formula	case	method	mean travel of the anions relative to the cations [Å]	effective charge of an anion over its travel [e]
wurtzite GaN with P on 2.08% of the anion sites	stress-free, Ga48PN47 cell, uniform polarization reversal through the layered hexagonal structure	r2SCAN+rVV10	1.283	-2.97
polar orthorhombic (Pca21) HfO2 with Sc on 6.25% of the cation sites and compensating vacancies on 1.56% of the O sites	(001) film at -1% biaxial strain, one quasi-random Hf30Sc2O63 cell, uniform polarization reversal with oxygen crossing the cation planes, through Pbcm	r2SCAN+rVV10	0.693	-2.00